Calculated properties

Co2IrB in Pnma was studied in r²SCAN, where its total magnetic moment per atom equals 0.89 μB/atom.